Simulation summary

gas-phase ion-pair formation e⁻ + AsHMe → AsMe⁺ + H⁻ + e⁻ by B2GP-PLYP-D3(BJ)//ωB97X-D3(BJ) (remark: not checked against measurements) -> thermodynamic energy threshold E$_{thr}$ at 0 K 10.84 eV
reaction NH$_{2}$F(g) + e⁻ → NHF⁺(g) + H⁻(g) + e⁻ by PBE0-D3(BJ)//ωB97X-D3(BJ) (remark: not checked against measurements; a ground state's spin is unsure) -> thermodynamic energy threshold E$_{thr}$ at 0 K 14.81 eV
loss of I⁻ from IrI(CO)3 on gas-phase electron attachment to leave neutral Ir(CO)3 by B2GP-PLYP-D3(BJ)//ωB97X-D3(BJ) (remark: not checked against measurements) -> thermodynamic energy threshold E$_{thr}$ at 0 K 0.18 eV
gas-phase dissociative ionization e⁻ + SiH2Me2 → SiHMe2⁺ + H + 2 e⁻ by B2GP-PLYP-D3(BJ)//ωB97X-D3(BJ) (remark: not checked against measurements) -> thermodynamic energy threshold E$_{thr}$ at 0 K 10.55 eV
the gas-phase dissociative ionization e⁻ + SiMe3(nPr) → SiMe3⁺ + nPr + 2 e⁻ by r2SCAN-D4//ωB97X-D3(BJ) (remark: not checked against measurements) -> thermodynamic energy threshold E$_{thr}$ at 0 K 9.73 eV
gas-phase dissociative electron attachment e⁻ + TiCl(NMe2) → Ti(NMe2) + Cl⁻ by r2SCAN-D4//ωB97X-D3(BJ) (remark: not checked against measurements; a ground state's spin is unsure) -> thermodynamic energy threshold E$_{thr}$ at 0 K 1.61 eV
the gas-phase dissociative ionization e⁻ + 1-C4H8 → CH3CHCHCH2 + H⁺ + 2 e⁻, parent molecule: 1-butene by r2SCAN-D4//ωB97X-D3(BJ) -> thermodynamic energy threshold E$_{thr}$ at 0 K 16.84 eV
gas-phase dissociative electron attachment e⁻ + SnCl3(NMe2) → SnCl3⁻ + NMe2 by B2GP-PLYP-D3(BJ)//ωB97X-D3(BJ) (remark: not checked against measurements) -> thermodynamic energy threshold E$_{thr}$ at 0 K -1.59 eV